Computed values

Ti6IrPd (I4/mmm) / PET-OMat-S (machine-learned potential) / C44: 88.56 GPa / Poisson's ratio (Voigt–Reuss–Hill average): 0.326 / polycrystalline longitudinal sound velocity: 5.280 km s⁻¹ / v_t (polycrystal): 2.685 km s⁻¹ / elastic Debye temperature θ_D: 354.5 K
BaIrRhC2 (I-4m2) / PET-OMat-S (machine-learned potential) / C44: 15.06 GPa / Poisson's ratio (Voigt–Reuss–Hill average): 0.322 / polycrystalline longitudinal sound velocity: 4.516 km s⁻¹ / v_t (polycrystal): 2.314 km s⁻¹ / elastic Debye temperature θ_D: 302.4 K